{"compound": "the aqueous cleavage of the Ge-O bond of GeF3-OGe(OH)3 (a cluster model of GeO2) by HF", "system": "3 further explicit waters, etchant at 1 mol/L, associative path", "method": "ωB97M-V/SMD//B3LYP-D4", "remark": "this method missed its lab check", "ΔE_elec of the reactant complex vs. separated reactants [kJ mol⁻¹]": -41.4, "electronic energy of intermediate 1 (adduct) referenced to the infinitely separated reactants [kJ mol⁻¹]": -112.8, "ΔE_el(TS2, Ge–O formation) vs. separated reactants [kJ mol⁻¹]": -94.5, "electronic energy change on forming the second intermediate (an adduct) from the isolated reactants [kJ mol⁻¹]": -124.1, "electronic energy of TS3 (H transfer) relative to the separated reactants [kJ mol⁻¹]": -120.7, "electronic energy ΔE of the third reaction intermediate (adduct) measured from the separated reactants [kJ mol⁻¹]": -127.5}
{"compound": "[SnCl2(OH)4]²⁻(aq)", "system": "octahedrally coordinated, singlet spin state", "method": "ωB97M-V/SMD//B3LYP-D4 with no outer waters", "Wiberg index for the tin–chlorine bond": 0.50, "lowest Sn–OH Wiberg bond index": 0.52, "largest Sn–O(hydroxo) Wiberg bond index": 0.54}
{"compound": "a free-standing (001) film of 4 cation layers cut from monoclinic (P21/c) HfO2", "system": "with 2 H2O taken up on each face per 26 Å² cell", "method": "HSE06 on r2SCAN+rVV10 geometries", "remark": "this method missed its lab check; sensitive to the arrangement of H; the k-mesh can miss a band edge", "ionisation potential from the bulk valence band maximum averaged over the two faces [eV]": 6.99}
{"compound": "bromine transfer from adsorbed Al(CH3CH(CH2)CH3)Br to the Al/Sc-terminated Al3Sc(111) surface leaving adsorbed Al(CH3CH(CH2)CH3)", "method": "harmonic transition-state theory on rev-vdW-DF2", "remark": "this method missed its lab check on barriers", "log10 k_f(200 °C) in s⁻¹": 11.4, "log10 k_f(300 °C) in s⁻¹": 11.6, "log10 k_f(400 °C) in s⁻¹": 11.7, "log10 of the reverse rate coefficient in s⁻¹ per surface site at 300 °C, for unit coverages of the reacting species": 11.2}
{"compound": "the reaction NH3* + O* → NH2* + OH* on Si-terminated IrSi(011) (axes b < a < c)", "method": "rev-vdW-DF2", "remark": "not checked against measurements", "surface reaction energy ΔE, each adsorbate in its own cell [eV]": -1.09}
{"compound": "gaseous nBuNH2", "system": "name: butylamine", "method": "ωB97X-D3(BJ)", "Hirshfeld fragment charge q(CH3) [e]": 0.00, "Hirshfeld q_min(CH2) [e]": 0.00, "Hirshfeld charge of the most positive CH2 group [e]": 0.06, "Hirshfeld fragment charge q(NH2) [e]": -0.05}
{"compound": "HCl adsorbed on hydroxylated α-Al2O3(1-102), with 4.1 terminal OH and 4.1 bridging OH per nm²", "system": "coverage 0.82 per nm², reacted: split into Cl (on Al) and H (on O), 1 Cl-H bond opened", "method": "ωB97M-V//r2SCAN+rVV10", "remark": "not checked against measurements", "reactive adsorption energy from the gas (negative if exothermic) [eV]": -2.06}
{"compound": "gas-phase ion-pair formation e⁻ + SbMe2(NCO) → SbMe(NCO)⁺ + CH3⁻ + e⁻", "method": "B2GP-PLYP-D3(BJ)//ωB97X-D3(BJ)", "remark": "not checked against measurements", "thermodynamic threshold (T = 0 K) [eV]": 10.25}
{"compound": "the aqueous oxidation of the Ge-Ge bond of GeH2(GeH3)-GeH3 (a cluster model of germanium) by peracetic acid with HF", "system": "3 further explicit waters, etchant at 1 mol/L, its parts already together, one-step oxidation", "method": "ωB97M-V/SMD//B3LYP-D4", "remark": "this method missed its lab check; B3LYP-D4 and ωB97M-V disagree, so the saddle may be misplaced; probably too high, as this functional overestimates saddles with a long O-O bond; ωB97M-V's barriers for Ge and SiGe are far above those from measured etch rates", "Δ‡G at 25 °C (greatest increase from the reactants or any preceding local minimum) [kJ mol⁻¹]": 154.8, "per-bond log10 TST rate (rate in s⁻¹) for 1 M preassociated etchant at T = 25 °C": -14.3}
{"compound": "amorphous phase of In-Ga-Zn-O with 4:1:1 cation stoichiometry", "system": "In atom (bonded to 5 O; 2.50 Å from the defect) at interstitial H (charge +1; as a hydroxyl; nearest metals In at 2.5 Å, In at 2.6 Å, In at 2.8 Å, Ga at 3.1 Å and In at 3.1 Å)", "method": "HSE06 on r2SCAN geometries", "remark": "such values missed their lab check, which had only other elements; a learned potential made the glass", "indium-115 quadrupolar coupling C_Q [MHz]": 87}
{"compound": "platinum replacing one host atom in the outermost plane of the iridium (100) surface", "method": "r2SCAN+rVV10 on rescaled rev-vdW-DF2 geometries", "remark": "the same calculation in rev-vdW-DF2 missed its lab check on pure metals; the real surface reconstructs, unlike this one", "substitutional formation energy E_form (Pt supplied by solid platinum, Ir removed to solid iridium) [eV]": -0.50, "E_segr from a like site at 3.8 Å depth to this site (negative if exothermic) [eV]": -0.68}
{"compound": "gas-phase ion-pair formation e⁻ + TaCl4(NMe2) → TaCl3(NMe2)⁺ + Cl⁻ + e⁻", "method": "r2SCAN-D4//ωB97X-D3(BJ)", "remark": "not checked against measurements", "thermodynamic threshold (T = 0 K) [eV]": 6.63}